monoclinic HfO₂ (space group P2₁/c), (Nᵢ + F_O) complex, charge +1, spin 1/2, on the O site with 3 Hf at a mean 2.08 Å, about C1 symmetry, nucleus: N with 1 O at 1.39 Å and 4 Hf at 2.20 to 2.92 Å, part of the defect and with the most spin by DD-PBE0 on HSE06 geometries (remark: this charge is never the stable one) → isotropic ¹⁴N hyperfine coupling a 24.5 MHz, axial ¹⁴N hyperfine coupling b (A∥ = a + 2b) 38.7 MHz, quadrupole coupling eQVzz/h of ¹⁴N -6.08 MHz, net spin on the atom (in its Voronoi cell) 0.721 electrons
diamond cubic Si (space group Fd-3m), Mn on Si's site, charge -2, spin 5/2, about Td symmetry, nucleus: Mn with 4 Si at 2.43 to 2.44 Å, part of the defect and with the most spin by PBEsol on HSE06 geometries → net spin on the atom (in its Voronoi cell) 3.789 electrons
bare ruthenium(0001), bis(ethylcyclopentadienyl)ruthenium adsorbed on a full inhibitor layer of butylphosphonic acid (bound by BuPO3H2 → PC4H10O3* + ½ H2; 5.7 per nm²), less one molecule per cell,, slab cell with a surface area of 1.57 nm² by transition-state theory on optB88-vdW//r2SCAN+rVV10 (remark: not checked against measurements; the reference layer relaxed to a lower form; with estimated vibrations) → Arrhenius activation energy of molecular desorption (250 °C) 0.84 eV, log10 of the rate constant of molecular desorption in s⁻¹ (150 °C) 8.2, log10 of the rate constant of molecular desorption in s⁻¹ (250 °C) 10.2, log10 of the rate constant of molecular desorption in s⁻¹ (350 °C) 11.4
a-InGaZnO (In:Ga:Zn = 10:1:1), O atom (bonded to 1 In, 1 Ga and 1 Zn; 3.47 Å from the defect) at an O vacancy holding two H (charge +2; as one H on metal and a hydroxyl; the missing O was bonded to 3 In; nearest metals In at 1.8 Å, In at 2.3 Å, In at 2.3 Å, In at 3.2 Å and In at 3.6 Å) by HSE06 on r2SCAN geometries (remark: such values missed their lab check; a learned potential made the glass) → quadrupole coupling C_Q of ¹⁷O 5.31 MHz
F on O's site in amorphous Ga-Zn oxide (Ga:Zn = 2:1), at an O site originally bonded to Ga at 1.86 Å, Ga at 1.92 Å, Ga at 2.02 Å, Fermi level at the conduction band minimum, against ½F2 and ½O2 by DD-PBE0 (remark: a learned potential made the glass; not checked against measurements; one site in one model) → formation energy (charge +1) 0.25 eV, formation energy (charge -1) -0.75 eV
a-InGaZnO (In:Ga:Zn = 4:2:3), O atom (bonded to 1 In, 1 Ga and 1 Zn; 2.78 Å from the defect) at an O vacancy (charge +2; the missing O was bonded to 2 In and 2 Ga; nearest metals Ga at 2.3 Å, In at 2.3 Å, Ga at 2.6 Å, In at 2.6 Å and In at 3.4 Å) by r²SCAN (remark: not checked against measurements; a learned potential made the glass; without the cell's charged background, about 0.2 eV higher per unit of positive charge; with the core hole its sign may differ) → initial-state O 1s binding-energy shift (relative to its element's mean in the defect-free film) 0.13 eV, initial-state O 1s binding-energy shift (relative to the same atom without the defect) 0.49 eV
m-ZrO₂, Si_Zr, total magnetization (μB): 1 for q = -1, 0 for q = -2 by r²SCAN (remark: a lower electronic state was found; one charge would lose its carrier to a band; such energies were too low in their lab check) → vertical photoionization energy (electron release from charge -2) 0.93 eV
amorphous In-Ga oxide (In:Ga = 1:1), In atom (bonded to 5 O; to 6 O without the defect; 3.96 Å from the defect) at interstitial H (charge -1; as a hydroxyl; nearest metals Ga at 2.5 Å, In at 2.7 Å, Ga at 2.8 Å, In at 3.1 Å and Ga at 3.3 Å) by HSE06 on r2SCAN geometries (remark: such values missed their lab check, which had only other elements; a learned potential made the glass; it may ionize in a larger cell; metals trap two of the electrons, and in HSE06 such forms are almost never as stable as charge +1; includes a lasting rearrangement of the glass) → quadrupole coupling C_Q of ¹¹⁵In 246 MHz
reaction TiCpCl3(g) + 12 Al(CH3)2Cl(g) + 5 H2(g) → Al3Ti(s) + 6 Al(CH3)Cl2(g) + 3 AlCl(g) + 23 CH3(g) by rev-vdW-DF2 (remark: this method missed its lab check, putting depositions too far uphill) → electronic reaction energy 44.05 eV, reaction free energy with each gas at 1 bar (200 °C) 33.09 eV, reaction free energy with each gas at 1 bar (300 °C) 31.11 eV, reaction free energy with each gas at 1 bar (400 °C) 29.14 eV
glassy InGaZnO₄, O atom (bonded to 2 In and 1 Ga; to 2 In, 1 Ga and 1 Zn without the defect; 2.83 Å from the defect) at an O vacancy (charge 0; the missing O was bonded to 1 In, 1 Ga and 2 Zn; nearest metals In at 1.7 Å, Ga at 1.7 Å, Zn at 2.4 Å, Zn at 2.8 Å and In at 3.6 Å) by r²SCAN (remark: such values missed their lab check; a learned potential made the glass; the sign means little, as η is near 1) → quadrupole coupling C_Q of ¹⁷O 3.66 MHz, field-gradient asymmetry η 0.96
free-standing (0001) film of 8 cation layers cut from layered hexagonal (P63/mmc) GaN, indexing cell: 3.3 × 3.3 × 4.7 Å, adsorbates: none by r2SCAN+rVV10 (remark: this method missed its lab check) → change from the bulk in the spacing between cation layers 1 and 2 (counted from the surface, mean of both faces) -4.1 %, change from the bulk in the spacing between cation layers 2 and 3 (counted from the surface, mean of both faces) 0.9 %, change from the bulk in the spacing between cation layers 3 and 4 (counted from the surface, mean of both faces) -0.3 %, change from the bulk in the spacing between cation layers 4 and 5 (counted from the surface, mean of both faces) 0.2 %
NiAl (CsCl prototype), Σ5 (310)[001] symmetric tilt GB, Mg on Al site, one segregated atom for every 0.78 nm² of boundary by RPBE (remark: not checked against measurements) → segregation energy from a substitutional site in bulk NiAl (negative if bound) (most stable site) -0.37 eV
bixbyite-structure Y₂O₃(111) fluorinated to 3.1 F per nm², reaction YCl3* → Y vacancy + YCl3(g) at a top Y atom (originally bonded to 3 O and 3 F), A = 1.94 nm² per surface cell by r2SCAN+rVV10 (remark: not checked against measurements; a state may be metastable) → desorption energy of the etch product 8.69 eV
rutile TiO2 with 6 Zr for Ti in 8 formula units, one quasi-random cell, stress-free, space group Cm by GGA-PBEsol (remark: not checked against measurements) → lowest zone-center optical phonon (24-atom cell, no LO-TO splitting) 62 cm-1, highest zone-center optical phonon (24-atom cell, no LO-TO splitting) 779 cm-1
aluminum nitride AlN, C_Al, lowest-energy configuration for each charge state by HSE (remark: not checked against measurements) → transition level above valence band (0/-1) 4.02 eV, pressure coefficient of the transition level's height above the valence band (0/-1) 7 meV/GPa, pressure coefficient of the transition level's depth below the conduction band (0/-1) 37 meV/GPa
isolated neutral Co–Se diatomic system, different orbitals for different spins, lowest state found by scalar-relativistic r2SCAN → expectation value of S² (0.25 Å apart) 0.75, expectation value of S² (0.3 Å apart) 0.75, expectation value of S² (0.35 Å apart) 3.75, expectation value of S² (0.4 Å apart) 3.75, expectation value of S² (0.45 Å apart) 3.75, expectation value of S² (0.5 Å apart) 3.76
an adlayer of NH on Mo/Si-terminated tetragonal MoSi2(110), 1.25 nm² cell by optB88-vdW//rev-vdW-DF2 (remark: not checked against measurements; the surface itself rearranges; at best metastable in rev-vdW-DF2; may be far too high, as forms that rebuild the surface were set aside) → mean formation energy per adsorbate (13.6 per nm², against NH3(g) and H2(g)) -0.07 eV, mean formation energy per adsorbate (15.2 per nm², against NH3(g) and H2(g)) 0.19 eV
β-Si₃N₄, As_Si, charge 0, spin 1/2, about Cs symmetry, nucleus: N with 2 Si at 1.68 to 1.71 Å and 1 As at 1.93 Å, 1.93 Å from the atom with the most spin, mean of 2 alike by r2SCAN on HSE06 geometries (remark: this charge is never the stable one) → quadrupole coupling eQVzz/h of ¹⁴N -2.44 MHz, net spin on the atom (in its Voronoi cell) 0.224 electrons
bare W(110), N atom (bonded to 2 C and Hf) of intact adsorbed Hf(NMe2)4, coverage 0.88 per nm² by r2SCAN ΔSCF on r2SCAN+rVV10 geometries (remark: its lab check passed, but had no case like this; at best metastable, as a reacted form is lower; the hole is probably overscreened in this small cell; a charge-transfer final state, so the main line may lie higher) → core-level N 1s binding energy (from the Fermi level, calibrated to one measured line) 398.22 eV
tantalum nitride Ta₅N₆ (space group P6₃/mcm), relaxed using the r2SCAN functional by r2SCAN with spin–orbit coupling + Boltzmann transport with a constant mean free path (remark: the same calculation in r2SCAN missed its lab check; a component's sign depends on the scattering that is assumed) → ordinary weak-field Hall coefficient at 295 K (negative if electron-like) (field along a) -6.76 ×10⁻¹⁰ m³/C, ordinary weak-field Hall coefficient at 295 K (negative if electron-like) (field along c) -0.040 ×10⁻¹⁰ m³/C, ordinary weak-field Hall coefficient at 295 K (negative if electron-like) (averaged over directions) -4.52 ×10⁻¹⁰ m³/C
unsupported 4-cation-layer Hf₀.₅Zr₀.₅O₂ (100) slab cleaved from the monoclinic P21/c phase, bare, with alternating planes of hafnium and zirconium by r2SCAN+rVV10 (remark: this method missed its lab check) → change from the bulk in the spacing between cation layers 1 and 2 (counted from the surface, mean of both faces) -2.3 %, change from the bulk in the spacing between cation layers 2 and 3 (counted from the surface, mean of both faces) 0.4 %
platinum antimonide Pt₃Sb (space group I4/mmm), relaxed using the r2SCAN functional by LAK + Boltzmann transport with a constant relaxation time (remark: the same calculation in r2SCAN missed its lab check on Hall coefficients for a constant mean free path; so anisotropic that a polycrystal's value can lie far from the mean) → ordinary weak-field Hall coefficient at 295 K (negative if electron-like) (field along a) 22.6 ×10⁻¹⁰ m³/C, ordinary weak-field Hall coefficient at 295 K (negative if electron-like) (field along c) 14.3 ×10⁻¹⁰ m³/C, ordinary weak-field Hall coefficient at 295 K (negative if electron-like) (averaged over directions) 19.8 ×10⁻¹⁰ m³/C
non-crystalline In-Zn oxide of metal composition In:Zn = 1:3, O atom (bonded to 3 Zn; to 4 Zn without the defect; 1.86 Å from the defect) at interstitial H (charge +1; as a hydroxyl; nearest metals Zn at 2.5 Å, Zn at 2.5 Å, Zn at 2.6 Å, Zn at 2.6 Å and Zn at 2.6 Å) by r²SCAN (remark: such values missed their lab check; a learned potential made the glass; includes a lasting rearrangement of the glass; the sign means little, as η is near 1) → quadrupole coupling C_Q of ¹⁷O 3.05 MHz, field-gradient asymmetry η 0.94
bare molybdenum(110), reaction BuNH2 → C4H10N* + H* (by C-H scission; BuNH2 = butylamine), surface cell area 1.12 nm², p = 10 Pa by transition-state theory on r2SCAN+rVV10 (remark: this method missed its lab check on sticking probabilities; assumes that the H is carried off) → log10 of the net rate per site in s⁻¹, ignoring competing reactions (150 °C) 4.5, log10 of the net rate per site in s⁻¹, ignoring competing reactions (250 °C) 4.4, log10 of the net rate per site in s⁻¹, ignoring competing reactions (350 °C) 4.4, log10 of the net rate per site in s⁻¹, ignoring competing reactions (450 °C) 4.4